{"formula": "Hg2SnSiP4", "sg": "I-4", "xc": "r²SCAN", "density [g/cm³]": 6.01, "energy above competing phases [meV/atom]": 16, "cohesive energy [eV/atom]": 2.86}
{"formula": "wurtzite MgTe", "observed": "band gap = 3.49 eV (β, wurtzite, direct), density = 3.86 g/cm³ (hexagonal)", "xc": "HSE", "computed least direct gap [eV]": 3.30, "density [g/cm³]": 3.73, "energy above competing phases [meV/atom]": -506}
{"formula": "cubic Pd7Ga", "sg": "#225", "xc": "r²SCAN", "net magnetic moment [μB per atom]": 0.0}
{"formula": "orthorhombic Y2NiAlGe5", "sg": "#38", "xc": "r²SCAN", "shear modulus [GPa]": 56, "Young's modulus [GPa]": 139}
{"formula": "tetragonal Cr5SiB2", "sg": "#140", "xc": "r²SCAN", "formation energy [eV per atom]": -0.3}
{"formula": "orthorhombic Sc2CuSi3", "sg": "#69", "xc": "anisotropic Eliashberg theory in r2SCAN", "superconducting temperature by anisotropic Eliashberg theory in r2SCAN, with any correction for spin-orbit coupling [K]": 0.0}
{"formula": "Cu4Au5", "sg": "I4/mmm", "xc": "r²SCAN", "bulk modulus [GPa]": 156}
{"formula": "tetragonal FeIr4Al5", "sg": "#123", "xc": "r²SCAN", "shear modulus [GPa]": 147, "Young's modulus [GPa]": 367}
{"formula": "PaPt2Al", "sg": "Fm-3m", "xc": "r²SCAN", "volume [Å³ per atom]": 19}
{"formula": "cubic Ti3GaO", "sg": "#221", "xc": "GGA-PBEsol", "remark": "the magnetic order is undecided", "net magnetic moment [μB per atom]": 0.2}
{"formula": "hexagonal WCo3", "sg": "#187", "xc": "r²SCAN", "width of the hyperbolic range of photon energy [eV]": 0.00, "chroma C*": 4, "lightness L*": 86.2, "redness a*": -1, "yellowness b*": 4, "least plasma energy over polarisations [eV]": 1.87}
{"formula": "CuZnGaTe3", "sg": "Cm", "xc": "r2SCAN+rVV10", "Debye mean of the sound speeds [km/s]": 2.35, "highest sound speed in any direction [km/s]": 4.22, "lowest sound speed in any direction [km/s]": 1.70, "acoustic impedance of a polycrystal [MRayl]": 23.2, "least lattice thermal conductivity at 300 K by Cahill's model [W/(m K)]": 0.48}